Calculated properties

an O vacancy with added 2 H near the interface of amorphous HfO2 on amorphous SiO2, 5.5 Å into the amorphous HfO2 from interface 1 by HSE06 (remark: one site in one model) → net spin moment (charge state +1) 1 μB, largest Hirshfeld spin of one atom, on Hf (charge state +1) 0.33 μB
m-HfO2, lanthanum–hydrogen defect pair (La_Hf–H_i), charge 0, atom: Hf with 7 O at 2.05 to 2.18 Å, 2.7 Å from the defect by r²SCAN ΔSCF (remark: such values missed their lab check, which had only other elements; the frozen core may make Hf's shifts 10 to 20% too large) → core-level Hf 4f binding-energy shift (relative to the perfect crystal) 0.19 eV, initial-state part of the Hf 4f shift (relative to the perfect crystal) 0.20 eV, final-state (screening) part of the Hf 4f shift (relative to the perfect crystal) -0.01 eV
Ta at the Σ9 (221)[1-10] symmetric tilt grain boundary in fcc Ir, most stable site, one solute atom per 0.89 nm² by r2SCAN → shortest Ta-Ir distance from the solute 2.65 Å, Bader charge of the Ta solute 1.79 e, Voronoi volume of the Ta solute 14.3 Å³
the aqueous cleavage of the In-P bond of In(OH)2(H2O)-PH2 (a cluster model of InP) by water, 4 further explicit waters, in pure water, hydrolysis by ωB97M-V/C-PCM//B3LYP-D4 (remark: this method missed its lab check; in ωB97M-V/SMD it lies below a neighboring minimum, so is no barrier from that side; includes the metal's uptake of water; the metal may hold too few waters) → Gibbs energy of the second transition state relative to the separated reactants (In-P breaks, 25 °C) 13.6 kJ/mol
N vacancy decorated with 2 F atoms in the interfacial region of SiO2 on GaN(1-100), 0.5 Å from interface 1 on the GaN side by r2SCAN (remark: one site in one model; its depth differs with its charge; the same calculation in HSE06 missed its lab check) → transition level above valence band of GaN (+1/-1) 2.34 eV
monoclinic ZrO2, substitutional carbon impurity at the oxygen site (C_O), O sublattice position coordinated by 4 Zr atoms, mean separation 2.21 Å, total spin magnetization 1 μB (charge state -1), 0 μB (charge state -2) by HISS (remark: one charge is never the lowest (negative U); this method missed its lab check) → transition level above valence band (-1/-2) 3.49 eV, transition level below conduction band (-1/-2) 2.65 eV
substitutional Zr on the Ru site at the Σ3 (111)[1-10] symmetric tilt grain boundary of CsCl-type RuAl, Ru substitutional site, 1.2 Å off the boundary plane, 1 solute/0.62 nm² by r2SCAN (remark: not checked against measurements) → segregation energy from a substitutional site in bulk RuAl (negative if bound) -0.07 eV
β-Ga2O3 (C2/m, no. 12), substitutional silver impurity at the gallium site (Ag_Ga), charge +1, spin 1/2, on the Ga site with 6 O at a mean 2.00 Å, about C1 symmetry, nucleus: O with 3 Ga at 1.92 to 2.13 Å and 1 Ag at 2.04 Å, 2.7 Å from the atom with the most spin by DD-PBE0 on HSE06 geometries → isotropic ¹⁷O hyperfine coupling a -13.9 MHz, axial ¹⁷O hyperfine coupling b (A∥ = a + 2b) -7.32 MHz, quadrupole coupling eQVzz/h of ¹⁷O -5.36 MHz, net spin on the atom (in its Voronoi cell) 0.039 electrons
H/Si(110) (initially one H atop each surface Si) with 4.8 × 10¹⁴ cm⁻² of added HF, recoil ejection of SiF3 from the surface, 1.25 nm² cell, 0 K, initial velocity along the outward normal given to the whole SiF3 unit, which is anchored by 1 Si-Si bond and whose Si sits 1.43 Å below the top atom by r2SCAN → length of its Si-Si bond to the surface (before the kick) 2.33 Å, mean Si-F bond length within the group (before the kick) 1.59 Å, total Bader charge of the group (before the kick) -0.37 e
β-SiC, carbon–oxygen defect pair (C_Si–O_C), 3C polytype, charge +1, spin 1/2, about C3v symmetry, nucleus: C with 4 Si at 1.87 to 1.89 Å, 3.55 Å from the atom with the most spin, mean of 3 alike by PBEsol on HSE06 geometries → isotropic ¹³C hyperfine coupling a 12.9 MHz, axial ¹³C hyperfine coupling b (A∥ = a + 2b) 0.13 MHz, net spin on the atom (in its Voronoi cell) 0.002 electrons
Mo3Si (Pm-3n, no. 223), solute V atoms, rich limits from the elemental reference phases or the onset of spontaneous vacancy formation, neglecting secondary compound phases by RPBE on r²SCAN geometries (remark: not checked against measurements) → equilibrium activation energy of diffusion as an interstitial, from its most stable site (Mo-rich) 7.12 eV, equilibrium activation energy of diffusion as an interstitial, from its most stable site (Si-rich) 7.53 eV
the aqueous cleavage of the Si-H bond of Si(SiH3)3-H (a cluster model of silicon) by water, 1 further explicit water, in pure water, direct path with no adduct by ωB97M-V/SMD//B3LYP-D4 (remark: this method missed its lab check) → gas-phase electronic part of the Gibbs energy barrier at 25 °C 151.9 kJ/mol, continuum solvation part of the Gibbs energy barrier at 25 °C -12.3 kJ/mol, zero-point part of the Gibbs energy barrier at 25 °C -4.3 kJ/mol, thermal enthalpy part of the Gibbs energy barrier at 25 °C -3.8 kJ/mol, entropic (-TΔS) part of the Gibbs energy barrier at 25 °C 43.7 kJ/mol